Calculated properties

crystal & symmetry & system & functional & remark & result \\
\hline
GaVCGe & R3m & - & RPBE & - & density of states within about 0.2 eV of the Fermi energy 0.618 states/eV per atom; average band velocity magnitude at E$_F$ 4.064 10⁵ m/s \\
ordered Ge$_{1.5}$Si$_{1.5}$N$_4$ & P$\bar{6}$, #174 & +2.4% biaxial strain in the (0001) plane & GGA-PBEsol & - & cell volume per atom 11.8 A^3/atom \\
La$_4$MnOS$_6$ & P6$_3$mc, #186 & - & HSEsol & not the ground state & magnetic moment 0.42 μ_B/atom \\
ordered Ga$_{0.5}$In$_{0.5}$BN$_2$ & Cm, #8 & - & SevenNet-0 (machine-learned potential) & - & min. optical phonon freq. at Γ (imag. as negative) 106.0 cm-1 \\